## Ga5PtU [P4/mmm, no. 123]
r2SCAN meta-GGA results
compression modulus: 105 GPa

## Zn2Cu7 [P-62m, no. 189]
r2SCAN meta-GGA results
shear modulus G: 43.2 GPa
E-modulus: 118 GPa
lateral contraction ratio ν: 0.37
crystal density: 8.90 g/cm3
bulk modulus: 147 GPa
A_U: 1.6

## InZnNiSc [F-43m, no. 216]
r2SCAN meta-GGA results
3d orbital population per Sc atom (occupied states): 2.2
occupied Sc 3d band center relative to the Fermi level: -1.94 eV
3d orbital population per Ni atom (occupied states): 9.0
occupied Ni 3d band center relative to the Fermi level: -1.55 eV
3d orbital population per Zn atom (occupied states): 9.9
occupied Zn 3d band center relative to the Fermi level: -7.85 eV

## PaPt3Cs2O12 [R-3m, no. 166]
r2SCAN meta-GGA results
magnitude of the spin contribution to the platinum magnetic moment in the presence of SOC: 0.24 μB
total m_s (with SOC): 2.61 μB per formula unit